Simulation summary

Bi2Sb2Se3Te3 (space group No. 160) by r2SCAN+D4 => volume 31.3 Å³/atom
byströmite (magnesium antimonate), gap: HSE06, wavelength: 589, thickness: 500 by r²SCAN => calculated Kane energy of the transition across the least direct gap 0.00 eV
Be8GeSi8Sb15 (space group C2) by HSEsol => density 4.85 g/cm³, energy above competing phases 54 meV/atom
C2Zr3 (space group No. 166) by r²SCAN => shear modulus 68 GPa, Young's modulus 176 GPa
CuPSiZr(102) surface (space group No. 129) by r²SCAN => work function 4.16 eV
Mg2MnPd6 (space group No. 136) by r²SCAN => density 9.04 g/cm³, energy above competing phases 20 meV/atom, cohesive energy 3.99 eV/atom, states at Fermi level 0.34 per eV per atom
AgBiCl5K (space group No. 2), treated as non-magnetic by HSEsol => formation energy -1.21 eV/atom
Na3MoCl6 (space group P-31c), (0001) surface by r2SCAN+rVV10 => ionization energy 6.42 eV
T2-Al2C2Mg (space group No. 164) by HSE => calculated band gap 2.50 eV
beta-lead(II) oxide by HSE06+D3 => formation energy -1.04 eV/atom; vs expt.: formation enthalpy -52.07 kcal/mol (yellow, orthorhombic, 298 K)
Ca3GeO (space group No. 62) by r²SCAN => net magnetic moment 0.00 μB/atom
As2AuBr2HgZn2 (space group No. 51), Va(Br)[0] center, in the bromine-rich limit by r²SCAN => formation energy 1.52 eV